rutile SnO2 (P42/mnm), temperature: 300, mass of: Sn, mass: 72.6 by Boltzmann equation in the hybrid HSE06, with Sn's mass set to 72.6 → ⟨κ_l⟩ (300 K, BTE, HSE06, one element assigned a different mass) 50.39 W m⁻¹ K⁻¹, lattice thermal conductivity along the most conductive direction at 300 K from the Boltzmann transport equation (HSE06, atomic mass of one element changed) 66.44 W m⁻¹ K⁻¹, smallest principal value of the HSE06 BTE lattice thermal conductivity tensor at 300 K with the mass of one element artificially altered 42.36 W m⁻¹ K⁻¹, ratio of maximum to minimum directional lattice thermal conductivity at 300 K from the Boltzmann transport equation with HSE06 and a modified atomic mass for one element 1.57, HSE06-BTE mean phonon thermal conductivity κ_ph at 300 K with no isotope disorder and the mass of one element substituted 52.31 W m⁻¹ K⁻¹, average fractional linewidth Γ/ω at T = 300 K from the HSE06 phonon BTE with a fictitious mass for one atomic species 0.68 %